Calculated properties

Q: What does HSE06@PBE give for a sheet of 3R-WS2 (space group R3m) (1 layer)?
A: The electron affinity (EA) is 3.4 eV.

Q: What does DFT-PBE give for a neutral Hf-on-Zr antisite in a sheet of HfZrSnSe6 (36-atom cell)?
A: The electron affinity (EA) is 5.7 eV.

Q: What does r2SCAN+D4 give for the (10-10) wurtzite HgS surface (10.8 Å film)?
A: The electron affinity (EA) is 5.0 eV.

Task: estimate the PBEsol+D3 result for the (010) surface of KNO3 phase IV (space group Pnma) (7.9 Å film).
Answer: electron affinity (EA) 3.5 eV